UPdAs2 [P4/nmm] | PBEsol | current weighted mean free path at 300 K: 6.9 nm | currents spin polarisation towards the majority: -51 %